Calculated properties

IO$_5$Rb$_3$ in #63 / r2SCAN / theoretical electronic band gap: 2.70 eV
AgMgSc$_4$ in #123 / r2SCAN / density of states at the Fermi energy: 0.67 per eV per atom
Cs2KAcCl6 in P21/c / r2SCAN+rVV10 / heat of formation: -2.56 eV/atom
BaMnO$_6$Po in #149 / r2SCAN / mean Ba Bader volume: 26.0 Å³ / mean Mn Bader volume: 6.7 Å³ / mean Po Bader volume: 12.3 Å³ / mean O Bader volume: 15.6 Å³
ErFe4B in P6/mmm / r2SCAN / mean Er Bader volume: 14.8 Å³ / mean Fe Bader volume: 13.2 Å³ / mean B Bader volume: 9.6 Å³
FrLi$_2$Te$_2$ in #129 / r2SCAN+rVV10 / density of states at the Fermi level with spin-orbit coupling: 0.13 per eV per atom
AgCo$_2$Te$_4$ in #227 / HSE06 / theoretical energy gap including spin-orbit interaction: 0.00 eV
AlGd in #63 / r2SCAN / d(log moment)/d(log volume): 0.12 / bulk modulus of elasticity: 63.3 GPa
Br$_6$K$_2$Pt in #12 / r2SCAN+rVV10 / K 3p orbital occupancy per atom: 6.0 / centroid of the occupied K 3p PDOS (E$_{VBM}$ = 0): -12.12 eV / Pt 5d orbital occupancy per atom: 8.3 / centroid of the occupied Pt 5d PDOS (E$_{VBM}$ = 0): -3.30 eV / Br 4p orbital occupancy per atom: 5.4 / centroid of the occupied Br 4p PDOS (E$_{VBM}$ = 0): -1.58 eV
F$_5$GaPb in #15 / r2SCAN / hole mass m$_h$ at 5 degrees from [101]: 3.0 m₀ / effective mass of holes in the b direction: 5.4 m₀ / hole mass m$_h$ at 11 degrees from [10$\bar{1}$]: 5.6 m₀
Y4Sc2C3S3 in C2/c / r2SCAN / stiffness coefficient c$_{46}$: -0.1 GPa
Sc2BiTe in R3m / r2SCAN+rVV10 / B$_0$: 65 GPa
ordered HfSe$_{0.5}$S$_{1.5}$ in #164 / r2SCAN+rVV10 / mean Hf Bader volume: 12.3 Å³ / mean Se Bader volume: 30.9 Å³ / mean S Bader volume: 27.9 Å³
Ba2CaPt4In3 in P-4m2 / r2SCAN / Ba 5p orbital occupancy per atom: 6.0 / normalized first moment of the occupied Ba 5p projected density of states about E$_F$: -13.77 eV / Pt 5d orbital occupancy per atom: 9.3 / normalized first moment of the occupied Pt 5d projected density of states about E$_F$: -2.94 eV / In 5s orbital occupancy per atom: 1.4 / normalized first moment of the occupied In 5s projected density of states about E$_F$: -5.72 eV
anti-Th3P4-type Sb$_3$Y$_4$ / r2SCAN+rVV10 / partial DOS of Y 4d states at E$_F$ per eV and Y atom: 0.93 / partial DOS of Sb 5s states at E$_F$ per eV and Sb atom: 0.007 / partial DOS of Sb 5p states at E$_F$ per eV and Sb atom: 0.073
AlMnPt$_2$ in #139 / r2SCAN / principal EFG component V$_{zz}$ at the Mn site: 0.35 ×10²¹ V/m² / asymmetry parameter of the electric field gradient at Mn: 0.00 / absolute value of eQV_zz/h at the manganese nucleus: 2.77 MHz / highest nuclear quadrupole resonance frequency of manganese: 0.831 MHz / principal EFG component V$_{zz}$ at the Al site: -0.04 ×10²¹ V/m²
ordered Zr$_{0.5}$Ti$_{1.5}$CSb in #156 / r2SCAN / density of states at the Fermi level with spin-orbit coupling: 0.64 per eV per atom
MoO$_6$PaTb in #102 / r2SCAN (remark: 4f levels left out) / energy above the hull (EAH): 204 meV atom⁻¹ / density: 7.68 g/cm3 / net non-4f magnetic moment: 2 μB per formula unit
TlCr2V3S8 in Cm / r2SCAN / stiffness coefficient c$_{11}$: 110 GPa / stiffness coefficient c$_{12}$: 31.8 GPa / stiffness coefficient c$_{13}$: 40.3 GPa / stiffness coefficient c$_{22}$: 144 GPa / stiffness coefficient c$_{23}$: 37.2 GPa / stiffness coefficient c$_{33}$: 110 GPa
La2PdAu in P21/m / r2SCAN / stiffness coefficient c$_{44}$: 18.4 GPa / stiffness coefficient c$_{55}$: 9.4 GPa / stiffness coefficient c$_{66}$: 21.1 GPa / stiffness coefficient c$_{15}$: 1.2 GPa / stiffness coefficient c$_{25}$: 6.6 GPa / stiffness coefficient c$_{35}$: -3.2 GPa
C$_2$CaFeRh in #119 / r2SCAN / maximum spin moment within an atomic sphere: 1.23 μB
ordered AgSn$_{0.5}$Ge$_{0.5}$Te$_2$ in #42 / r2SCAN+rVV10 / distance between the nearest germanium and tellurium atoms: 2.59 Å / distance between the nearest silver and tellurium atoms: 2.80 Å / distance between the nearest tin and tellurium atoms: 2.97 Å
Cu$_2$HfSc in #225 / r2SCAN / atomic volume: 16.8 Å³ per atom
GdIO$_4$Sb$_2$ in #123 / r2SCAN shifted to the HSE06 gap / refractive index n (λ → ∞): 2.61 / clamped-ion dielectric permittivity ε(∞): 6.83 / refractive index at 589 nm: 2.97 / long-wavelength birefringence: 0.142 / optical birefringence at 589 nm: 0.244 / photon energy at which the direct absorption coefficient reaches 1 μm⁻¹: 2.01 eV
CaYAg10 in Pmmm / r2SCAN / principal EFG component V$_{zz}$ at the Ca site: 2.24 ×10²¹ V/m² / asymmetry parameter of the electric field gradient at Ca: 0.09 / absolute value of eQV_zz/h at the calcium nucleus: 2.21 MHz / highest nuclear quadrupole resonance frequency of calcium: 0.474 MHz / principal EFG component V$_{zz}$ at the Y site: 6.13 ×10²¹ V/m² / asymmetry parameter of the electric field gradient at Y: 0.19
Ba$_3$Ir$_2$MgO$_9$ in #194 / r2SCAN / B$_0$: 121 GPa
BiRhSb in #14 / r2SCAN / density of states at the Fermi energy: 0.095 per eV per atom
τ-boride B$_6$Hf$_3$Ni$_{20}$ / r2SCAN / distance between the nearest nickel and boron atoms: 2.08 Å / distance between the nearest hafnium and nickel atoms: 2.49 Å
Br$_{12}$CoNi$_5$ in #12 / r2SCAN+U+rVV10 / energy above the hull (EAH): 0.0 meV atom⁻¹ / density: 5.07 g/cm3
HfNbTi in #164 / r2SCAN / heat of formation: 0.06 eV/atom
B$_4$CaRh$_6$Y in #47 / r2SCAN / magnetic moment per atom: 0.02 μ_B/atom
CaFeO$_{14}$P$_4$V in #1 / r2SCAN+U / O 2p orbital occupancy per atom: 5.1 / centroid of the occupied O 2p PDOS (E$_{VBM}$ = 0): -4.55 eV